Calculated properties

| Crystal | Case | Functional | Remark | ¹⁷O C_Q [MHz] | Electric field gradient asymmetry parameter |
|---|---|---|---|---|---|
| amorphous InGaZnO4 (cooled at 3 K/ps) | O atom (neighbours Ga at 1.90 Å (which has 4 O), Ga at 2.06 Å (5 O), In at 2.17 Å (5 O), In at 2.27 Å (5 O); 3.26 Å from the defect) at an O vacancy (charge +2; the missing O was bonded to 1 In, 1 Ga and 2 Zn; nearest metals Zn at 2.1 Å, Zn at 2.2 Å, Ga at 2.2 Å, In at 2.3 Å and Ga at 2.9 Å) | LAK on r²SCAN geometries | such values missed their lab check; a learned potential made the glass; the sign means little, as η is near 1 | 1.67 | 0.72 |